First-principles data

| formula | space group | case | functional | remark | principal component of A(¹⁷⁷Hf) with the smallest absolute value [MHz] | intermediate-magnitude principal value of the ¹⁷⁷Hf hyperfine tensor [MHz] | ¹⁷⁷Hf HFC principal value A$_{ii}$ (greatest in magnitude) [MHz] |
|---|---|---|---|---|---|---|---|
| monoclinic hafnium(IV) oxide | P2$_1$/c, no. 14 | tantalum in an interstitial position, charge -2, spin 1/2, about C1 symmetry, nucleus: Hf with 7 O at 2.04 to 2.28 Å, 3.5 Å from the atom with the most spin | HSE06 | hardly checked against measurements for such a metal; this charge is never the stable one; the orbital term is left out, and may be large; the isotropic part lacks core polarization | -8.61 | -9.23 | -10.5 |